When germanium replacing aluminum complexed with the oxygen vacancy (Ge_Al–V_O) in corundum (Al2O3) (charge -2, spin 1/2, about C1 symmetry, nucleus: Ge with 2 O at 2.13 to 2.41 Å and 2 Al at 2.34 to 2.36 Å, part of the defect and with the most spin) is calculated with DD-PBE0 on HSE06 geometries (remark: the isotropic part lacks core polarization), the isotropic hyperfine coupling A_iso of the ⁷³Ge nucleus is -428 MHz and the ⁷³Ge axial hyperfine parameter b (defined by A∥ = a + 2b) is -27.8 MHz. When nitrogen replacing oxygen complexed with a hydrogen interstitial defect (N_O–H_i) in rutile GeO2 (charge +1, spin 1/2, about Cs symmetry, nucleus: Ge with 5 O at 1.87 to 1.89 Å and 1 N at 1.95 Å, 1.95 Å from the atom with the most spin) is calculated with hybrid DFT (HSE06) (remark: the isotropic part lacks core polarization), the isotropic hyperfine coupling A_iso of the ⁷³Ge nucleus is 13.7 MHz and the ⁷³Ge axial hyperfine parameter b (defined by A∥ = a + 2b) is 0.42 MHz.